First-principles data

crystal & space group & system & theory & remark & result \\
\hline
4H-SiC & No. 186 & Sc-vacancy pair (ScSi–VC), on a hexagonal C lattice site and a quasi-cubic Si lattice site, total spin moment 1 μB in the 0 charge state and 0 μB in the -1 charge state & HSE & the spin is unsure; such values missed their lab check & E(q = 0, R$_{eq}$ of q = -1) − E(q = 0, R$_{eq}$ of q = 0) 0.44 eV; Huang–Rhys S of the final charge state 0 after a vertical transition at the geometry of charge state -1 8.4; effective phonon energy ħΩ in charge state 0, along the 0/-1 configuration coordinate 45 meV; E(q = -1, R$_{eq}$ of q = 0) − E(q = -1, R$_{eq}$ of q = -1) 0.41 eV; Huang–Rhys S of the final charge state -1 after a vertical transition at the geometry of charge state 0 7.7; effective phonon energy ħΩ in charge state -1, along the 0/-1 configuration coordinate 47 meV \\
monoclinic HfO$_{2}$ & No. 14 & Y-H pair (Y$_{\mathrm{Hf}}$–H$_{\mathrm{i}}$), M$_{tot}$ = 1 μ_B at q = -1, M$_{tot}$ = 0 μ_B at q = -2, metastable state at q = -2 & HSE & one charge is never the lowest (negative U); the pair isn't bound at some charges; one charge would lose its carrier to a band; such values missed their lab check & E(q = -1, R$_{eq}$ of q = -2) − E(q = -1, R$_{eq}$ of q = -1) 0.79 eV; Huang–Rhys S of the final charge state -1 after a vertical transition at the geometry of charge state -2 22; effective phonon energy ħΩ in charge state -1, along the -1/-2 configuration coordinate 28 meV; E(q = -2, R$_{eq}$ of q = -1) − E(q = -2, R$_{eq}$ of q = -2) 0.57 eV; Huang–Rhys S of the final charge state -2 after a vertical transition at the geometry of charge state -1 14; effective phonon energy ħΩ in charge state -2, along the -1/-2 configuration coordinate 27 meV \\
diamond cubic Si & Fd-3m & C on Si's site next to interstitial N, net spin 0 μB at charge +1 and 1 μB at charge 0 & HSE & such values missed their lab check & E(q = +1, R$_{eq}$ of q = 0) − E(q = +1, R$_{eq}$ of q = +1) 0.25 eV; Huang–Rhys S of the final charge state +1 after a vertical transition at the geometry of charge state 0 9.6; effective phonon energy ħΩ in charge state +1, along the +1/0 configuration coordinate 26 meV; E(q = 0, R$_{eq}$ of q = +1) − E(q = 0, R$_{eq}$ of q = 0) 0.16 eV; Huang–Rhys S of the final charge state 0 after a vertical transition at the geometry of charge state +1 5.6; effective phonon energy ħΩ in charge state 0, along the +1/0 configuration coordinate 29 meV \\
ordered Hf$_{0.5}$Zr$_{0.5}$O$_{2}$ & No. 7 & Si-vacancy pair (SiHf–VO), 2Hf+1Zr-coordinated O site (mean 2.11 Å), net spin polarization 0 μB in the 0 charge state and 1 μB in the -1 charge state, 0 state taken in its metastable configuration & r²SCAN & such values missed their lab check & E(q = 0, R$_{eq}$ of q = -1) − E(q = 0, R$_{eq}$ of q = 0) 0.97 eV \\